Pd<sub>3</sub>PtB (Immm) by r²SCAN -> states at the Fermi level per eV per atom of its element (Pd 4d) 0.26, states at the Fermi level per eV per atom of its element (Pt 5d) 0.25, states at the Fermi level per eV per atom of its element (B 2p) 0.16
Cs2LiRuBr6 (P-3m1) by r²SCAN+rVV10 -> volume 30 Å³/atom
Fr<sub>3</sub>KTe<sub>2</sub> (P-4m2) by HSE06 -> calculated band gap 2.1 eV
GaHf<sub>3</sub>N<sub>2</sub> (P6<sub>3</sub>/mmc) by r²SCAN -> interband ε2 (3 eV) 12, interband ε2 (5 eV) 5.4
La<sub>6</sub>RuIr<sub>2</sub>Cl<sub>3</sub> (C2/m) by r²SCAN+rVV10 -> volume 28 Å³/atom
K4Pb9 (P21/m) by r²SCAN shifted to the HSE06 gap -> refractive index at 589 nm (nearly perpendicular to the ab plane) 3.81, refractive index at 589 nm (along b) 4.25, refractive index at 589 nm (at 7° from a) 4.33
Nd2ThPN5 (I4/mcm) by r²SCAN (remark: 4f levels left out) -> calculated least direct gap 1.60 eV, calculated band gap with spin-orbit coupling 1.50 eV, calculated least direct gap with spin-orbit coupling 1.58 eV
La2Cu4Zn3Al (P-4m2) by r²SCAN -> interband ε2 (3 eV) 6.6, interband ε2 (5 eV) 6.5